{"compound": "Ta2AlCo5", "space_group": "C222", "system": "-1.2% uniaxial strain along [100]", "method": "EAM (force field)", "energy relative to the unstrained cell [meV/atom]": 1.310, "uniaxial stress, positive in tension [GPa]": -2.702}
{"compound": "AlScN2", "space_group": "R-3m", "system": "+2% biaxial strain in the (0001) plane", "method": "MACE-MPA-0 (machine-learned potential)", "energy relative to the unstrained cell [meV/atom]": 12.93, "mean in-plane stress, positive in tension [GPa]": 9.996}